{"compound": "TaNbFe₂Co₂Ga₂", "space_group": "P4̄m2", "method": "MS2", "remark": "doubtful: it includes the strain energy of another functional's geometry", "energy of mixing from NbFeCoGa and TaFeCoGa in the F-43m structure [meV/atom]": -0.281}
{"compound": "Au₄Cu₄Ge(001) surface", "space_group": "I4/mmm", "system": "t_film = 5.7 Å", "method": "PET-MAD-S 1.6 (machine-learned potential)", "surface energy [J/m2]": 1.12}
{"compound": "YSc₄N₅(100) surface", "space_group": "I4/m", "system": "t_film = 3.6 Å", "method": "DFT (PBEsol)", "surface energy [J/m2]": 1.69}
{"compound": "In6Bi2SbSe3", "space_group": "C2/m", "method": "r2SCAN meta-GGA", "density of states within about 0.4 eV of the Fermi level [states/eV per atom]": 0.325, "highest zone-centre vibration of the computed cell [cm⁻¹]": 157.2}
{"compound": "ZrNbGa", "space_group": "I4/mmm", "system": "Zn replacing Ga, 1 out of 10", "method": "DFT (PBEsol)", "substitution energy [eV]": 1.14}
{"compound": "CaInO₂Cl(100) surface", "space_group": "C2/m", "system": "t_film = 16.2 Å", "method": "DFT-LDA", "remark": "doubtful: it includes the strain energy of another functional's geometry", "surface energy [J/m2]": 0.92}
{"compound": "Hf₃VN₄", "space_group": "R3̄m", "method": "MS1", "density of states within about 0.4 eV of the Fermi level [states/eV per atom]": 0.401}
{"compound": "Ga3Al3P5Sb", "space_group": "P3m1", "system": "Zn substituting for Al (site 1 of 3), 1 in 9", "method": "r2SCAN+SOC", "calculated gap between filled and empty levels [eV]": 0.000}
{"compound": "ordered AlP₀.₂₅As₀.₇₅(112̄0) surface", "space_group": "P3m1", "system": "t_film = 7.9 Å", "method": "HSE06 hybrid DFT", "electron affinity [eV]": 3.63}
{"compound": "Cr3C2", "space_group": "R-3c", "method": "r2SCAN meta-GGA", "lattice constant a [Å]": 4.866, "lattice constant c [Å]": 13.60}
{"compound": "double perovskite Ca₂CoTeO₆(010) surface", "system": "t_film = 11.2 Å", "method": "rMS-RPBEl", "largest spin moment on one atom [μB]": 2.932}
{"compound": "FrNa2AsS4", "space_group": "I-42m", "method": "mTASK", "calculated widest gap near the Fermi level [eV]": 3.543, "calculated gap between filled and empty levels [eV]": 3.543}
{"compound": "TaCo", "space_group": "P6₃/mmc", "method": "mBEEF", "remark": "doubtful: it includes the strain energy of another functional's geometry", "energy of formation [eV/atom]": -0.16}
{"compound": "AlAsSiS", "system": "Ga substituting for Al in a sheet, 1 in 12", "method": "DFT (PBEsol)", "substitution energy [eV]": 0.43}
{"compound": "Ru3CoAl4", "space_group": "P4/mmm", "method": "r2SCAN meta-GGA", "lattice constant a [Å]": 2.950, "lattice constant c [Å]": 11.79}
{"compound": "Ge₂Si₃C₃", "space_group": "Pm", "method": "GFN1-xTB (tight binding)", "density of states within about 0.4 eV of the Fermi level [states/eV per atom]": 0.196}
{"compound": "Mn3Co", "space_group": "I4/mmm", "system": "(100) surface, 8.7 Å film", "method": "DFT (PBEsol)", "remark": "doubtful", "surface energy [J/m2]": 3.33}
{"compound": "Cr3Si-type Mo₃Pt", "system": "Co replacing Pt, 1 out of 8", "method": "SCAN+rVV10", "remark": "doubtful: it includes the strain energy of another functional's geometry", "substitution energy [eV]": 1.13}
{"compound": "K2NH5", "space_group": "Cm", "method": "r2SCAN meta-GGA", "bulk modulus [GPa]": 12}
{"compound": "HfNi₂Si₂", "space_group": "P4/nmm", "system": "neutral Hf-site vacancy, supercell of 40 atoms", "method": "r2SCAN meta-GGA", "density of states within about 0.4 eV of the Fermi level [states/eV per atom]": 0.468}
{"compound": "Ni₃Cu₇(010) surface", "space_group": "C2/m", "system": "t_film = 3.5 Å", "method": "HSE06 hybrid DFT", "work function [eV]": 4.64}
{"compound": "Ti₂NbMo₃", "space_group": "Amm2", "method": "r2SCAN meta-GGA", "volume [Å³/atom]": 16.2}
{"compound": "Pt₂CuAl(100) surface", "space_group": "I4/mmm", "system": "t_film = 8.0 Å", "method": "optB88-vdW", "work function [eV]": 5.18}
{"compound": "ZrRhSb", "space_group": "F-43m", "system": "Pb substituting for Sb, 25% Pb", "method": "MGGAC", "remark": "doubtful", "net spin moment of the cell [μB]": 0.428, "largest spin moment on one atom [μB]": 0.070}